{"compound": "Si(110) surface with its remaining dangling bonds terminated by H", "system": "reaction SiH2Cl2(g) → SiH2Cl* + Cl* (dissociative adsorption) at two top atoms that surface each other across a trough (bare Si and bare Si), 1.25 nm² cell", "method": "rev-vdW-DF2//r2SCAN+rVV10", "remark": "not checked against measurements", "ΔE_ads before reaction (negative if bound) [eV]": -0.30, "overall reaction energy, from the separated reactants to the product [eV]": -2.35}
{"compound": "(101)-oriented SiO2 in the α-cristobalite phase with a surface NH2 concentration of 4.9/nm²", "system": "reaction N-H* + AlMe2(OiPr) → N-AlMe(OiPr)* + CH4 (first ligand exchange), 1.63 nm² cell", "method": "HSE06-D3(BJ)//r2SCAN+rVV10", "remark": "not checked against measurements; the surface is metastable, as it has a lower form", "ΔE_ads before reaction (negative if bound) [eV]": -1.70, "net reaction energy including product desorption, from separated reactants to separated products [eV]": -2.28, "E_rxn at the most stable site found (separated products vs. separated reactants) [eV]": -2.38, "E(adsorbed products) − E(separated reactants), before desorption [eV]": -2.45, "desorption energy E_des (gaseous product) [eV]": 0.17}